Computed values

* TlCu2VO4 (space group P42/nmc, no. 137): r2SCAN net spin moment 0.0 μ_B/atom
* Ti3Nb4C (space group C2/m, no. 12): r²SCAN+rVV10 net spin moment 0.0 μ_B/atom